DFT results

r2SCAN gives LaRhAsN (space group P4/nmm) an electrons per atom (filled shells, As 4s) of 1.3, a band centre from the Fermi level (filled shells, As 4s) of -12.37 eV, an electrons per atom (filled shells, As 4p) of 3.0, a band centre from the Fermi level (filled shells, As 4p) of -5.44 eV, an electrons per atom (filled shells, N 2p) of 3.9 and a band centre from the Fermi level (filled shells, N 2p) of -4.11 eV.